Relaxed structures from a DFT study of interstitial As at the 90° Shockley partial in Si (Fd-3m)

They can include metastable forms and reference structures, such as a clean host or a free molecule. Learned potentials proposed many of the starting structures, and made any amorphous part.

The defect in the dipole's cell (AsSi576, charge -3), relaxed in r2SCAN:
577
Lattice="18.8602 -18.9094 0.0129 21.0645 18.9094 -0.0214 0 0 15.3992" pbc="T T T"
Si 19.676 -16.146 0.011
Si 21.857 -15.345 0.016
Si 15.104 -12.973 0.007
Si 21.746 -12.989 0.012
Si 17.316 -12.183 0.014
Si 23.928 -12.159 0.011
Si 10.542 -9.875 0.016
Si 17.266 -9.823 0.01
Si 23.889 -9.82 0.006
Si 19.485 -9.042 0.008
Si 19.497 -6.684 0.008
Si 8.256 -5.886 0.01
Si 15.05 -5.898 0.004
Si 21.718 -5.897 0.004
Si 28.311 -5.945 0.018
Si 28.334 -3.61 0.023
Si 34.777 -3.601 0.004
Si 15.147 -3.536 0.003
Si 21.803 -3.538 0.001
Si 3.679 -2.757 0.019
Si 17.41 -2.753 0.002
Si 17.722 -0.408 0.01
Si 1.095 0.398 0.029
Si 7.355 2.793 0.002
Si 20.249 2.753 0.003
Si 13.754 2.889 0.018
Si 15.961 3.604 0.006
Si 22.487 3.554 0
Si 29.347 5.826 0.025
Si 16.02 5.942 0.009
Si 22.615 5.91 0.002
Si 31.609 6.633 0.002
Si 18.229 6.718 0.002
Si 24.856 6.684 0.004
Si 24.891 9.05 0.002
Si 11.643 9.069 -0.01
Si 18.245 9.066 0.004
Si 13.846 9.84 0.024
Si 27.125 9.832 0.011
Si 20.454 9.856 -0.002
Si 20.415 12.211 -0.004
Si 27.101 12.206 0
Si 16.004 12.97 -0.008
Si 22.626 12.998 -0.005
Si 22.534 15.357 -0.007
Si 18.086 16.143 -0.005
Si 30.535 -2.847 0.144
Si 3.358 -0.396 0.08
Si 7.637 0.428 0.072
Si 13.813 12.174 0.058
Si 13.349 0.606 0.261
Si 31.037 -0.6 0.674
Si 11.14 0.615 1.258
Si 33.223 -0.436 1.718
Si 11.712 -3.435 1.806
Si 10.589 2.869 1.76
Si 16.383 -16.137 1.939
Si 18.571 -15.342 1.939
Si 18.435 -12.986 1.939
Si 25.032 -12.954 1.923
Si 13.952 -12.205 1.94
Si 20.636 -12.198 1.937
Si 13.92 -9.831 1.93
Si 20.585 -9.845 1.933
Si 27.186 -9.811 1.906
Si 9.422 -9.05 1.942
Si 22.787 -9.053 1.933
Si 29.404 -9.082 1.925
Si 16.147 -9.037 1.94
Si 29.393 -6.761 1.932
Si 16.159 -6.671 1.94
Si 22.787 -6.71 1.931
Si 9.428 -6.648 1.93
Si 18.397 -5.894 1.936
Si 24.994 -5.948 1.923
Si 11.673 -5.833 1.87
Si 25.034 -3.613 1.923
Si 4.833 -3.534 1.95
Si 18.489 -3.536 1.938
Si 27.236 -2.895 1.947
Si 33.726 -2.777 1.923
Si 14.039 -2.706 1.908
Si 20.73 -2.742 1.928
Si 27.364 -0.576 1.874
Si 21.01 -0.393 1.911
Si 23.27 0.396 1.862
Si 37.726 0.406 1.921
Si 23.585 2.743 1.916
Si 4.097 2.764 1.935
Si 16.971 2.755 1.936
Si 25.867 3.491 1.914
Si 6.245 3.613 1.906
Si 19.189 3.553 1.932
Si 33.289 3.59 1.913
Si 12.724 3.729 1.922
Si 19.3 5.907 1.929
Si 25.972 5.866 1.921
Si 32.785 5.888 1.93
Si 12.742 6.038 1.93
Si 14.956 6.745 1.934
Si 21.522 6.705 1.928
Si 8.35 6.775 1.862
Si 28.258 9.026 1.935
Si 14.952 9.075 1.943
Si 21.555 9.064 1.926
Si 17.15 9.862 1.928
Si 23.779 9.85 1.925
Si 17.105 12.207 1.926
Si 23.752 12.214 1.924
Si 19.302 12.997 1.922
Si 25.977 13.01 1.926
Si 19.205 15.346 1.915
Si 21.394 16.146 1.916
Si 21.092 18.507 1.924
Si 31.584 -5.974 2.017
Si 7.058 -2.707 1.957
Si 14.529 -0.382 2.006
Si 4.489 0.415 2.002
Si 16.738 0.403 1.96
Si 29.746 2.471 2.02
Si 28.23 6.631 1.956
Si 31.568 -3.644 2.071
Si 6.8 -0.339 2.108
Si 29.486 0.175 2.269
As 31.885 1.902 2.543
Si 11.24 -0.348 3.463
Si 34.346 0.376 3.695
Si 9.482 3.687 3.694
Si 26.082 -9.067 3.839
Si 12.769 -9.038 3.845
Si 26.068 -6.742 3.85
Si 12.779 -6.642 3.824
Si 10.654 -2.653 3.753
Si 24.214 -0.408 3.838
Si 36.618 -0.416 3.812
Si 26.419 0.349 3.797
Si 13.698 2.779 3.827
Si 22.499 3.548 3.848
Si 22.623 5.908 3.849
Si 9.458 6.013 3.764
Si 24.867 6.687 3.845
Si 18.235 9.049 3.849
Si 24.907 9.06 3.846
Si 20.407 12.202 3.848
Si 27.142 12.249 3.847
Si 22.617 12.989 3.847
Si 22.517 15.345 3.842
Si 18.108 16.145 3.844
Si 19.678 -16.143 3.875
Si 15.352 -15.345 3.927
Si 21.858 -15.34 3.873
Si 15.107 -12.992 3.868
Si 21.743 -12.989 3.864
Si 17.316 -12.192 3.867
Si 23.933 -12.19 3.859
Si 10.539 -9.886 3.862
Si 17.269 -9.833 3.862
Si 23.883 -9.848 3.856
Si 19.487 -9.049 3.861
Si 19.498 -6.692 3.859
Si 28.286 -6.042 3.854
Si 15.035 -5.873 3.864
Si 21.716 -5.9 3.857
Si 8.316 -5.809 3.863
Si 28.288 -3.738 3.862
Si 34.796 -3.577 3.853
Si 15.107 -3.5 3.87
Si 21.797 -3.546 3.856
Si 8.309 -3.394 3.854
Si 3.655 -2.765 3.866
Si 24.017 -2.764 3.851
Si 17.39 -2.742 3.866
Si 3.343 -0.403 3.873
Si 17.706 -0.397 3.923
Si 1.112 0.405 3.851
Si 13.435 0.421 3.898
Si 19.964 0.402 3.874
Si 26.839 2.695 3.926
Si 20.26 2.751 3.856
Si 34.24 2.768 3.887
Si 7.311 2.896 3.858
Si 15.911 3.556 3.857
Si 29.332 5.81 3.901
Si 16 5.909 3.858
Si 31.6 6.619 3.86
Si 18.213 6.697 3.852
Si 11.65 6.778 3.851
Si 11.639 9.1 3.857
Si 13.855 9.832 3.874
Si 20.445 9.846 3.851
Si 27.145 9.858 3.854
Si 13.832 12.158 3.902
Si 16.008 12.986 3.857
Si 30.424 -2.861 4.005
Si 29.127 3.421 4.027
Si 7.713 0.604 4.125
Si 29.817 -0.624 4.511
Si 9.917 0.607 5.125
Si 27.63 -0.624 5.537
Si 10.46 2.852 5.625
Si 11.702 -3.443 5.738
Si 33.419 -0.393 5.69
Si 37.739 0.399 5.728
Si 32.884 3.513 5.73
Si 8.364 6.754 5.715
Si 16.421 -16.148 5.846
Si 18.597 -15.345 5.83
Si 18.434 -12.989 5.797
Si 25.031 -12.94 5.797
Si 13.946 -12.208 5.781
Si 20.637 -12.198 5.793
Si 13.908 -9.835 5.77
Si 20.586 -9.844 5.789
Si 27.193 -9.822 5.76
Si 9.421 -9.054 5.787
Si 22.79 -9.052 5.782
Si 29.399 -9.058 5.793
Si 16.14 -9.048 5.782
Si 9.426 -6.655 5.784
Si 16.159 -6.685 5.78
Si 22.793 -6.708 5.783
Si 29.387 -6.736 5.8
Si 31.591 -5.982 5.836
Si 18.396 -5.905 5.783
Si 25.002 -5.941 5.776
Si 11.668 -5.839 5.762
Si 4.818 -3.551 5.782
Si 25.044 -3.607 5.779
Si 18.493 -3.549 5.783
Si 27.253 -2.906 5.769
Si 33.688 -2.764 5.763
Si 7.028 -2.71 5.771
Si 14.001 -2.7 5.819
Si 20.732 -2.748 5.784
Si 21.015 -0.402 5.8
Si 4.327 0.408 5.826
Si 16.576 0.41 5.846
Si 23.237 0.407 5.787
Si 16.959 2.749 5.785
Si 30.636 2.681 5.8
Si 4.1 2.775 5.788
Si 23.53 2.755 5.806
Si 19.186 3.548 5.779
Si 25.776 3.531 5.821
Si 6.254 3.634 5.803
Si 12.672 3.583 5.752
Si 12.711 5.93 5.76
Si 19.298 5.906 5.777
Si 25.959 5.892 5.782
Si 32.79 5.878 5.777
Si 14.922 6.703 5.782
Si 21.523 6.698 5.775
Si 28.22 6.66 5.803
Si 14.935 9.045 5.795
Si 28.252 9.044 5.786
Si 21.554 9.057 5.774
Si 17.142 9.832 5.774
Si 23.78 9.839 5.773
Si 17.109 12.175 5.767
Si 23.748 12.203 5.769
Si 19.3 12.992 5.774
Si 25.969 12.994 5.77
Si 19.211 15.347 5.77
Si 21.403 16.147 5.772
Si 21.129 18.511 5.761
Si 31.558 -3.656 5.878
Si 6.534 -0.373 5.884
Si 14.262 -0.34 5.945
Si 31.208 0.379 6.103
Si 9.82 -0.373 7.311
Si 26.722 0.337 7.542
Si 10.407 -2.683 7.596
Si 24.405 -0.403 7.644
Si 34.5 0.383 7.603
Si 9.483 3.678 7.584
Si 9.451 6.002 7.64
Si 19.701 -16.144 7.746
Si 21.876 -15.34 7.737
Si 15.075 -12.998 7.714
Si 21.754 -12.983 7.718
Si 17.296 -12.201 7.718
Si 23.935 -12.152 7.714
Si 10.54 -9.873 7.714
Si 17.254 -9.837 7.713
Si 23.898 -9.81 7.709
Si 12.772 -9.059 7.696
Si 19.477 -9.048 7.712
Si 26.104 -9.029 7.685
Si 12.798 -6.677 7.675
Si 19.495 -6.689 7.712
Si 26.112 -6.689 7.699
Si 8.256 -5.885 7.709
Si 15.046 -5.901 7.706
Si 21.72 -5.895 7.708
Si 28.326 -5.923 7.72
Si 28.361 -3.577 7.725
Si 34.784 -3.612 7.673
Si 8.186 -3.511 7.698
Si 15.144 -3.539 7.707
Si 21.812 -3.537 7.71
Si 3.68 -2.758 7.723
Si 17.405 -2.755 7.707
Si 24.044 -2.746 7.7
Si 17.717 -0.41 7.716
Si 36.716 -0.4 7.665
Si 1.105 0.399 7.745
Si 19.939 0.408 7.701
Si 27.005 2.696 7.659
Si 34.014 2.721 7.691
Si 7.361 2.793 7.7
Si 20.236 2.754 7.718
Si 13.751 2.889 7.715
Si 29.334 3.421 7.701
Si 36.239 3.549 7.702
Si 15.957 3.605 7.705
Si 22.468 3.558 7.726
Si 29.355 5.818 7.712
Si 16.019 5.942 7.707
Si 22.615 5.912 7.707
Si 31.601 6.638 7.694
Si 11.655 6.744 7.681
Si 18.228 6.719 7.703
Si 24.858 6.688 7.709
Si 11.644 9.067 7.689
Si 18.244 9.067 7.704
Si 24.892 9.052 7.705
Si 13.847 9.837 7.722
Si 27.127 9.831 7.713
Si 20.454 9.856 7.7
Si 20.415 12.21 7.699
Si 27.101 12.205 7.701
Si 16.008 12.961 7.684
Si 22.627 12.998 7.698
Si 22.534 15.356 7.698
Si 18.089 16.143 7.688
Si 30.577 -2.837 7.842
Si 3.364 -0.398 7.79
Si 7.637 0.428 7.773
Si 13.815 12.172 7.751
Si 13.348 0.606 7.96
Si 31.111 -0.584 8.321
Si 11.139 0.614 8.957
Si 33.313 -0.585 9.359
Si 11.71 -3.435 9.505
Si 10.591 2.868 9.459
Si 16.331 -16.141 9.643
Si 18.539 -15.343 9.646
Si 18.429 -12.987 9.639
Si 25.038 -12.952 9.623
Si 13.892 -12.26 9.635
Si 20.635 -12.193 9.637
Si 13.883 -9.869 9.628
Si 20.591 -9.837 9.633
Si 27.188 -9.812 9.606
Si 16.119 -9.065 9.638
Si 29.405 -9.088 9.624
Si 9.422 -9.046 9.64
Si 22.798 -9.034 9.633
Si 29.39 -6.768 9.63
Si 16.145 -6.691 9.64
Si 22.813 -6.683 9.631
Si 9.427 -6.645 9.629
Si 18.386 -5.905 9.636
Si 25.029 -5.9 9.624
Si 11.671 -5.832 9.569
Si 18.485 -3.545 9.639
Si 25.107 -3.547 9.623
Si 33.726 -2.877 9.623
Si 14.034 -2.706 9.608
Si 20.726 -2.744 9.629
Si 21.013 -0.395 9.614
Si 27.577 -0.419 9.58
Si 23.275 0.402 9.564
Si 37.7 0.405 9.622
Si 23.607 2.746 9.619
Si 4.123 2.764 9.639
Si 16.959 2.756 9.638
Si 32.728 3.385 9.617
Si 25.903 3.493 9.612
Si 6.264 3.615 9.608
Si 19.172 3.558 9.637
Si 12.724 3.728 9.621
Si 32.714 5.798 9.617
Si 19.297 5.911 9.63
Si 25.986 5.868 9.62
Si 12.743 6.036 9.629
Si 14.956 6.744 9.633
Si 21.52 6.71 9.629
Si 8.354 6.775 9.562
Si 28.263 9.022 9.635
Si 14.952 9.074 9.643
Si 21.554 9.067 9.628
Si 17.149 9.862 9.628
Si 23.779 9.853 9.627
Si 17.103 12.207 9.626
Si 23.752 12.216 9.626
Si 19.299 12.999 9.623
Si 25.977 13.009 9.627
Si 19.195 15.349 9.617
Si 21.386 16.147 9.618
Si 21.078 18.508 9.63
Si 31.581 -5.995 9.716
Si 4.835 -3.535 9.651
Si 27.326 -2.778 9.651
Si 7.06 -2.708 9.658
Si 14.525 -0.382 9.706
Si 4.496 0.413 9.708
Si 16.73 0.405 9.661
Si 30.365 2.651 9.711
Si 28.246 6.625 9.653
Si 31.55 -3.668 9.78
Si 6.805 -0.341 9.812
Si 29.781 0.344 10.002
Si 11.24 -0.348 11.162
Si 34.226 0.341 11.39
Si 9.49 3.686 11.396
Si 26.086 -9.061 11.537
Si 12.765 -9.036 11.545
Si 26.076 -6.733 11.547
Si 12.778 -6.641 11.522
Si 21.809 -3.543 11.547
Si 24.034 -2.751 11.542
Si 10.653 -2.653 11.452
Si 24.257 -0.397 11.519
Si 36.549 -0.406 11.495
Si 26.477 0.374 11.474
Si 33.98 2.709 11.524
Si 13.694 2.78 11.529
Si 20.255 2.751 11.547
Si 36.218 3.532 11.538
Si 22.493 3.551 11.532
Si 22.627 5.91 11.545
Si 9.46 6.011 11.464
Si 24.872 6.688 11.541
Si 24.909 9.061 11.544
Si 20.404 12.205 11.55
Si 27.144 12.248 11.546
Si 22.614 12.991 11.547
Si 22.512 15.347 11.542
Si 18.089 16.155 11.543
Si 19.692 -16.142 11.553
Si 21.87 -15.337 11.56
Si 15.065 -13.012 11.556
Si 21.746 -12.987 11.56
Si 17.289 -12.213 11.56
Si 23.936 -12.186 11.556
Si 10.54 -9.875 11.56
Si 17.253 -9.849 11.557
Si 23.888 -9.843 11.553
Si 19.476 -9.057 11.556
Si 19.497 -6.698 11.554
Si 28.293 -6.033 11.55
Si 15.032 -5.875 11.561
Si 21.718 -5.897 11.552
Si 8.317 -5.809 11.563
Si 28.304 -3.725 11.557
Si 34.789 -3.589 11.584
Si 15.104 -3.501 11.567
Si 8.31 -3.395 11.555
Si 3.652 -2.765 11.565
Si 17.385 -2.743 11.562
Si 3.337 -0.405 11.573
Si 17.702 -0.398 11.619
Si 1.103 0.404 11.553
Si 13.433 0.422 11.598
Si 19.956 0.403 11.566
Si 26.97 2.701 11.576
Si 7.321 2.895 11.56
Si 15.905 3.558 11.559
Si 29.351 5.82 11.612
Si 15.998 5.911 11.558
Si 31.602 6.634 11.552
Si 18.21 6.7 11.552
Si 11.652 6.776 11.55
Si 11.639 9.096 11.556
Si 18.233 9.051 11.55
Si 13.855 9.827 11.575
Si 20.442 9.849 11.552
Si 27.147 9.858 11.552
Si 13.828 12.151 11.607
Si 16.005 12.975 11.563
Si 30.438 -2.858 11.719
Si 29.319 3.423 11.675
Si 7.719 0.603 11.826
Si 29.877 -0.605 12.222
Si 9.92 0.606 12.827
Si 27.655 -0.616 13.219
Si 10.461 2.851 13.329
Si 16.386 -16.146 13.447
Si 11.702 -3.442 13.437
Si 33.389 -0.407 13.439
Si 37.684 0.394 13.424
Si 8.363 6.753 13.413
Si 18.574 -15.348 13.467
Si 18.428 -12.991 13.484
Si 25.031 -12.941 13.495
Si 13.942 -12.206 13.483
Si 20.633 -12.2 13.485
Si 13.906 -9.834 13.469
Si 20.584 -9.845 13.482
Si 27.191 -9.824 13.457
Si 9.423 -9.052 13.489
Si 22.789 -9.052 13.476
Si 29.398 -9.061 13.49
Si 16.139 -9.049 13.48
Si 9.427 -6.654 13.485
Si 16.158 -6.685 13.475
Si 22.794 -6.706 13.478
Si 29.384 -6.74 13.498
Si 31.587 -5.987 13.54
Si 18.396 -5.905 13.477
Si 25.004 -5.937 13.471
Si 11.668 -5.838 13.461
Si 4.818 -3.551 13.479
Si 25.049 -3.601 13.47
Si 18.494 -3.549 13.474
Si 27.261 -2.9 13.461
Si 33.677 -2.773 13.495
Si 7.028 -2.711 13.47
Si 14.001 -2.699 13.517
Si 20.733 -2.747 13.471
Si 21.019 -0.401 13.481
Si 4.329 0.408 13.521
Si 16.575 0.411 13.543
Si 23.242 0.409 13.456
Si 16.959 2.749 13.482
Si 4.102 2.774 13.479
Si 23.553 2.756 13.463
Si 19.185 3.549 13.472
Si 25.808 3.528 13.453
Si 32.866 3.518 13.49
Si 6.256 3.633 13.499
Si 12.672 3.583 13.456
Si 12.711 5.931 13.462
Si 19.299 5.906 13.474
Si 25.964 5.892 13.477
Si 32.783 5.885 13.472
Si 14.922 6.703 13.484
Si 21.523 6.698 13.471
Si 28.222 6.664 13.507
Si 14.935 9.045 13.498
Si 28.254 9.047 13.484
Si 21.554 9.057 13.472
Si 17.14 9.833 13.476
Si 23.78 9.839 13.47
Si 17.105 12.176 13.477
Si 23.748 12.203 13.468
Si 19.294 12.998 13.473
Si 25.969 12.994 13.468
Si 19.201 15.355 13.471
Si 21.395 16.149 13.469
Si 21.095 18.511 13.451
Si 31.547 -3.664 13.598
Si 6.536 -0.374 13.582
Si 14.262 -0.34 13.644
Si 30.631 2.672 13.595
Si 31.189 0.363 13.888
Si 9.82 -0.373 15.012
Si 26.687 0.316 15.223
Si 10.408 -2.683 15.296
Si 24.379 -0.409 15.322
Si 34.486 0.409 15.333
Si 26.93 2.686 15.333
Si 34.2 2.771 15.323
Si 9.478 3.679 15.286
Si 9.449 6.003 15.34
Si 15.308 -15.327 15.369
Si 12.778 -9.057 15.398
Si 26.095 -9.041 15.382
Si 12.8 -6.675 15.373
Si 26.097 -6.705 15.396
Si 8.186 -3.511 15.398
Si 24.031 -2.755 15.39
Si 36.693 -0.403 15.387
Si 19.947 0.408 15.389
Si 29.212 3.436 15.366
Si 11.653 6.745 15.382
